orthorhombic ordered Zn₀.₄Cd₀.₆S₀.₂Se₀.₈ (Imm2), (001) in-plane biaxial strain of -0.75% | HSE | a-axis lattice constant: 4.137 Å | lattice constant b: 20.80 Å | unit-cell parameter c: 5.972 Å | ρ: 5.272 g/cm^3 | avg. NN distance r_NN: 2.496 Å | minimum first-shell distance around Zn: 2.463 Å
trigonal TeS₂ (P3̄m1), (0001) in-plane biaxial strain of -1.5% | r²SCAN+D3(BJ) | a-axis lattice constant: 3.733 Å | unit-cell parameter c: 5.951 Å | ρ: 4.434 g/cm^3 | avg. NN distance r_NN: 2.665 Å | minimum first-shell distance around Te: 2.665 Å | maximum first-shell bond length around tellurium: 2.665 Å
tetragonal Ga₄NP₂As (I4̄2m) | HSE | a-axis lattice constant: 5.290 Å | unit-cell parameter c: 10.40 Å | ρ: 4.904 g/cm^3 | avg. NN distance r_NN: 2.144 Å | minimum first-shell distance around N: 1.998 Å | maximum first-shell bond length around nitrogen: 1.998 Å
rhombohedral NiPtF₆ (R3̄) | r²SCAN | a-axis lattice constant: 4.915 Å | unit-cell parameter c: 13.64 Å | ρ: 6.422 g/cm^3 | avg. NN distance r_NN: 1.954 Å [measured: a = 4.94, c = 13.69 Å (LiSbF6 type, powder), density 6.35 g/cm³ (LiSbF6 type, powder)]
tetragonal LaPtIn₃ (I4mm), (001) in-plane biaxial strain of +2% | r²SCAN | a-axis lattice constant: 4.616 Å | unit-cell parameter c: 11.71 Å | ρ: 9.029 g/cm^3 | avg. NN distance r_NN: 2.804 Å | minimum first-shell distance around In: 2.594 Å | maximum first-shell bond length around indium: 3.264 Å
3R-NbSe₂ | r²SCAN+D3(BJ) | a-axis lattice constant: 3.459 Å | unit-cell parameter c: 19.15 Å | ρ: 6.298 g/cm^3 | avg. NN distance r_NN: 2.597 Å | minimum first-shell distance around Se: 2.595 Å | maximum first-shell bond length around selenium: 2.600 Å [measured: a = 3.459 Å (3R); NbSe2 (P63/mmc): density 6.25 g/cm³]
monoclinic VF₅ (Cc), at a pressure of 1.5 GPa | r²SCAN+D3(BJ) (remark: doubtful: two programs disagree under rVV10) | a-axis lattice constant: 7.235 Å | lattice constant b: 5.867 Å | minimum first-shell distance around F: 1.698 Å | volume change: -8.428 %
triclinic ordered SiSbTe₀.₅Se₂.₅ (P1), at a pressure of 3 GPa | r²SCAN+D3(BJ) | a-axis lattice constant: 6.641 Å | lattice constant b: 6.690 Å | unit-cell parameter c: 7.554 Å | ρ: 5.429 g/cm^3 | avg. NN distance r_NN: 2.413 Å | minimum first-shell distance around Sb: 2.855 Å
tetragonal TiPt₆Pd (P4/mmm), at a pressure of 15 GPa | r²SCAN | a-axis lattice constant: 5.458 Å | unit-cell parameter c: 3.847 Å | ρ: 19.20 g/cm^3 | avg. NN distance r_NN: 2.704 Å | minimum first-shell distance around Pt: 2.687 Å | maximum first-shell bond length around platinum: 2.771 Å
Sc4HfAg (P4/mmm) | r²SCAN | a-axis lattice constant: 3.225 Å | unit-cell parameter c: 13.21 Å | ρ: 5.635 g/cm^3 | avg. NN distance r_NN: 3.066 Å
orthorhombic ordered AlP₀.₇₅Sb₀.₂₅ (Amm2) | r²SCAN | a-axis lattice constant: 3.991 Å | lattice constant b: 7.997 Å | unit-cell parameter c: 11.30 Å | ρ: 2.971 g/cm^3 | avg. NN distance r_NN: 2.408 Å | minimum first-shell distance around P: 2.359 Å
rhombohedral LaScIn₂O₆ (R3̄) | r²SCAN | a-axis lattice constant: 5.529 Å | unit-cell parameter c: 17.16 Å | ρ: 5.586 g/cm^3 | avg. NN distance r_NN: 2.151 Å | minimum first-shell distance around In: 2.114 Å | maximum first-shell bond length around indium: 2.301 Å
rhombohedral BaCa₈As₆ (R3̄) | GGA-PBEsol | a-axis lattice constant: 8.295 Å | unit-cell parameter c: 21.92 Å | ρ: 3.462 g/cm^3 | avg. NN distance r_NN: 2.921 Å | mean interatomic distance between arsenic and its 7 nearest neighbouring atoms: 3.067 Å
monoclinic CaGe₃S₄ (Pm), (010) in-plane biaxial strain of -2.4% | rVV10 | a-axis lattice constant: 3.983 Å | lattice constant b: 3.945 Å | unit-cell parameter c: 11.05 Å | ρ: 3.694 g/cm^3 | avg. NN distance r_NN: 2.562 Å | minimum first-shell distance around Ge: 2.480 Å
orthorhombic FeF₄ (Cmmm), +0.75% [100] uniaxial strain | r²SCAN+rVV10 (remark: not the ground state; doubtful: two programs disagree under rVV10) | a-axis lattice constant: 5.928 Å | lattice constant b: 6.774 Å | average transverse strain: 1.282 %
tetragonal ordered Cd₀.₂Zn₀.₈S₀.₈Se₀.₂ (I4̄m2) | r²SCAN | a-axis lattice constant: 3.905 Å | unit-cell parameter c: 27.88 Å | ρ: 4.539 g/cm^3 | avg. NN distance r_NN: 2.374 Å
rhombohedral ordered MgS₀.₅Se₀.₅ (R3̄m), at a pressure of 2.5 GPa | r²SCAN | a-axis lattice constant: 3.728 Å | unit-cell parameter c: 18.27 Å | ρ: 3.616 g/cm^3 | avg. NN distance r_NN: 2.620 Å | minimum first-shell distance around Se: 2.671 Å | maximum first-shell bond length around selenium: 2.671 Å
tetragonal WPtNi₂ (I4̄m2) | r²SCAN | a-axis lattice constant: 3.653 Å | unit-cell parameter c: 7.703 Å | ρ: 16.03 g/cm^3 | avg. NN distance r_NN: 2.583 Å
tetragonal TaW₃ (P4/nmm) | r²SCAN | a-axis lattice constant: 3.192 Å | unit-cell parameter c: 12.83 Å | ρ: 18.61 g/cm^3 | avg. NN distance r_NN: 2.748 Å
orthorhombic ordered AlAs₀.₂₅Sb₀.₇₅ (Amm2), at a pressure of 1 GPa | r²SCAN | a-axis lattice constant: 4.262 Å | lattice constant b: 8.527 Å | unit-cell parameter c: 12.05 Å | ρ: 4.159 g/cm^3 | avg. NN distance r_NN: 2.563 Å | minimum first-shell distance around Al: 2.498 Å
Mg3Nb2O8 (C2/m), -4.5% uniaxial strain along [001] | HSE | a-axis lattice constant: 10.51 Å | lattice constant b: 6.163 Å | unit-cell parameter c: 4.946 Å | ρ: 4.288 g/cm^3 | avg. NN distance r_NN: 1.888 Å | minimum first-shell distance around Nb: 1.820 Å
orthorhombic ordered Ga₀.₅Al₀.₅As₀.₅Sb₀.₅ (Pmm2) | r²SCAN | a-axis lattice constant: 4.184 Å | lattice constant b: 4.189 Å | unit-cell parameter c: 5.917 Å | ρ: 4.698 g/cm^3 | avg. NN distance r_NN: 2.529 Å | minimum first-shell distance around Sb: 2.620 Å
monoclinic MgCuInTe₃ (Cm) | r²SCAN | a-axis lattice constant: 14.82 Å | lattice constant b: 4.467 Å | unit-cell parameter c: 6.308 Å | ρ: 5.143 g/cm^3 | avg. NN distance r_NN: 2.660 Å | cell angle beta (conventional cell): 115.2 degrees
KSnFI2 (P21/m), +1.5% biaxial strain in the (001) plane | r²SCAN+D3(BJ) | a-axis lattice constant: 8.387 Å | lattice constant b: 4.555 Å | unit-cell parameter c: 9.032 Å | ρ: 4.433 g/cm^3 | avg. NN distance r_NN: 2.648 Å | minimum first-shell distance around I: 3.158 Å